Crystal, Space group, System, Theory, Remark, (+4/+3) charge transition level above the VBM [eV], (+4/+3) charge transition level below the CBM [eV], (+3/0) charge transition level above the VBM [eV], (+3/0) charge transition level below the CBM [eV], (0/-1) charge transition level above the VBM [eV], (0/-1) charge transition level below the CBM [eV]
B-Nb2O5, C2/c, K on Nb's site, HSE06 hybrid DFT, the host's gap is unsure, 1.47, 2.61, 1.52, 2.56, 1.66, 2.42